With PBE0-D3(BJ), we obtain for the gas-phase reaction SiH3(iPr) → SiH3 + iPr a Si-C distance to the leaving ligand in the reactant of 1.883 Å, a total Wiberg-Mayer bond order to the leaving ligand of 0.91, a relaxed force constant of the bond that breaks of 271 N/m, a Bader charge on the leaving ligand in the reactant of -0.67 e and an electronic dissociation energy to unrelaxed fragments of 375 kJ/mol.
Calculations on the gas-phase reaction Si(OMe)3(dmp) → Si(OMe)3 + dmp (dmp: 3-dimethylaminopropyl) with PBE0-D3(BJ) yield a Si-C distance to the leaving ligand in the reactant of 1.860 Å, a Si-N distance to the leaving ligand in the reactant of 2.948 Å, a total Wiberg-Mayer bond order to the leaving ligand of 0.89, a relaxed force constant of the bond that breaks of 295 N/m, a Bader charge on the leaving ligand in the reactant of -0.67 e and an electronic dissociation energy to unrelaxed fragments of 447 kJ/mol.